## aqueous conversion of [Zr(HPO4)2(OH)(H2O)2]⁻ (pentagonal bipyramidal, singlet, ligand bound by 4 phosphoryl O, protonated at phosphoryl O ×2) to [Zr(HPO4)2(OH)(H2O)3]⁻ (pentagonal bipyramidal, singlet, ligand bound by 3 phosphoryl O, protonated at phosphoryl O ×2), balanced by liquid water; ligand, in any protonation state: phosphate
LC-ωPBE-D3(BJ)/SMD//B3LYP-D4 with no outer waters results
remark: not checked against measurements
standard Gibbs energy change at 25 °C: 6.8 kJ/mol

## α-Al2O3(0001) bearing 15.3 bridging OH per nm² (hydroxylated), reaction O-H* + Sn(iPr)(NMe2)3 → O-Sn(iPr)(NMe2)2* + HNMe2 (first ligand exchange), 1.37 nm² cell
r2SCAN+rVV10 results
remark: the saddle may be that of another motion
saddle-point distance R(H···N) of the bond formed in the reaction: 1.05 angstrom
saddle-point distance R(Sn···O) of the bond formed in the reaction: 3.30 angstrom
TS bond length of the scissile O-H bond: 1.90 angstrom
TS bond length of the scissile Sn-N bond: 2.18 angstrom

## ZrN (space group Fm-3m), migration of the S interstitial, at rest S takes a site of N and pushes that atom out
r2SCAN+rVV10 + harmonic transition-state theory on rescaled r2SCAN geometries and vibrations results
remark: not checked against measurements; the lowest interstitial has a host atom off its site, which may take a high barrier to reach; in the undisturbed crystal it would dissolve less, bind to vacancies much more strongly and perhaps move faster; the small cell strains the interstitial, raising its energy; the small cell strains the saddle, raising its energy; a lower path may have been missed; most of the impurity would be trapped at vacancies, so a measured diffusivity would be lower
common logarithm of the diffusion constant in m² s⁻¹ at 100 °C: -54.2
common logarithm of the diffusion constant in m² s⁻¹ at 400 °C: -33.4
common logarithm of the diffusion constant in m² s⁻¹ at 800 °C: -23.7
diffusion activation energy Q (from the slope of the Arrhenius plot at 400 °C): 3.46 eV
log10 D_0 (D_0 in m²/s, T = 400 °C): -7.4

## ordinary Si-N bond near the interface of Si4O5N2 with Si(001), 0.9 Å into the Si from interface 1, total charge 0, reaction: Si-N + H2 → Si-H + H-N
HISS results
remark: one path at one site in one model; not checked against measurements
barrier for the forward reaction: 1.64 eV
backward barrier: 2.52 eV
total-energy change from initial to final state: -0.87 eV

## GaSb, O-for-Sb substitution, charge -1, O relaxed off the site, no free-carrier scattering, 1e20 defects/cm³
r2SCAN + T-matrix and Boltzmann transport results
remark: this method missed its lab check on dopants that give free carriers; the defect's scattering is probably a little low
LTC at room temperature with the defect modelled solely by changes in interatomic force constants: 11.5 W m⁻¹ K⁻¹

## β-phase Ga2O3(-201) with an amorphous Al2O3 overlayer, O vacancy (charge +2; 3.1 Å into the β-Ga2O3 from the interface; nearest its centre are O at 2.1 Å, Ga at 2.2 Å and Ga at 2.2 Å) in a stack
PBEsol on HSE06 geometries results
remark: atoms' shifts narrowly missed their lab check; one small model of the interface; the glass has partly ordered
defect-induced O 1s core-level binding energy shift (initial-state approximation, single atom at 2.9 Å from the defect centre, 3rd highest in value of 5 groups there): 0.77 eV
change in O 1s binding energy on introducing the defect (initial-state model, single-atom value, 2nd highest among 5 kinds of site 2.9 Å from the defect centre): 0.84 eV
initial-state contribution to the defect-induced O 1s binding-energy shift ΔE_B of an individual atom 2.9 Å from the defect center (algebraically largest of 5 distinct shifts at that distance): 0.91 eV
defect-induced O 1s BE shift without final-state effects (mean of 2 atoms 3.0 Å from the defect center): 0.79 eV
defect-induced initial-state Ga 2p CLS of a single atom at 3.0 Å from the centre of the defect: 1.06 eV
defect-induced O 1s BE shift without final-state effects (mean of 2 atoms 3.2 Å from the defect center): 0.56 eV

## GaAs, Ir in an interstitial position, charge +2, spin 1/2, about Cs symmetry, nucleus: Ga with 4 As at 2.46 to 2.47 Å, 4.14 Å from the atom with the most spin
DFT-HSE06 results
net unpaired spin inside the atomic Voronoi polyhedron: 0.020 electrons
spin-up minus spin-down s occupation in the atom's PAW sphere: 0.006 electrons
N_p↑ − N_p↓ in the atom's PAW sphere: 0.014 electrons
d-projected spin magnetization within the atom's PAW sphere: 0.001 electrons

## wurtzite GaN (space group P63mc), As on N's site next to Fe on Ga's site, charge 0, spin 5/2, about C3v symmetry, nucleus: As with 3 Ga at 2.27 Å and 1 Fe at 2.30 Å, part of the defect, 2.3 Å from the atom with the most spin
PBEsol on HSE06 geometries results
remark: the isotropic part lacks core polarization; in a test radical the isotropic part was over 25% off the all-electron value
⁷⁵As isotropic hyperfine coupling constant a_iso: 68.9 MHz
axial component T of the As-75 hyperfine tensor (A∥ = a_iso + 2T): 7.82 MHz